Calculations on ScBN2 (space group R3m) with DFT-PBEsol yield a formation energy per atom of -0.8 eV per atom.
With revPBE, we obtain for hexagonal GdCl3 a largest single-site spin moment (m_max) of 7.049 μB.
With DFT (LDA), we obtain for NbW3S8 (space group Imm2) a near-Fermi-level density of states (DOS, window half-width ≈ 0.4 eV) of 0.266 states/eV per atom.
Calculations on tetragonal Al7SrCaGe (space group P4mm, No. 99) with DFT-PBE yield a cell volume per atom of 22 Å^3/atom.